DFT results

## reaction MoH2Cp2* → MoH2(cyclo[CCHCHCHCH])(Cp)* + H* on Mo(321) precovered with 1.8 (Cp) per nm², supercell area of 1.67 nm²
r2SCAN+rVV10//rev-vdW-DF2 results
remark: the same calculation in rev-vdW-DF2 missed its lab check on clean surfaces' barriers; an adsorbate's ring lies on the surface, and has nearly left its metal; an adsorbed state may be short-lived; it may split as it lands
transition-state energy relative to the adsorbed reactant: 0.54 eV

## decomposition of HCOOH* into HCOO* and H* over Ru(0001) with MeCp preadsorbed at 1.9 × 10¹⁴ cm⁻², supercell area of 1.59 nm²
r2SCAN+rVV10//rev-vdW-DF2 results
remark: the same calculation in rev-vdW-DF2 missed its lab check on clean surfaces' barriers
transition-state energy relative to the adsorbed reactant: 0.27 eV
reverse E_a relative to isolated adsorbed products: 1.84 eV

## HCHO* decomposition to HCO* and H* on the (111) face of iridium carrying 3.1 acetylacetonate groups per square nanometer, 1.61 nm² cell, acac: acetylacetonate
optB88-vdW//rev-vdW-DF2 results
remark: the same calculation in rev-vdW-DF2 missed its lab check on clean surfaces' barriers; the layer rearranges into a higher form than its reference, and a lower one may exist; the layer has a lower arrangement that the search missed; the search may have missed a lower arrangement of the layer; the saddle is mainly another motion than the bond's breaking
transition-state energy relative to the adsorbed reactant: 0.14 eV

## SiH₃N(CH₃)₂* → N(CH₃)₂* + SiH₃* on tetragonal WSi₂(112) (Si-terminated) with 12.9 O/nm² preadsorbed, supercell area of 1.24 nm²
r2SCAN+rVV10//rev-vdW-DF2 results
remark: the same calculation in rev-vdW-DF2 missed its lab check on clean surfaces' barriers; the surface itself rearranges; may include a further rebuilding of the surface
transition-state energy relative to the adsorbed reactant: 2.02 eV
saddle-point energy with respect to the gaseous reactant: 0.37 eV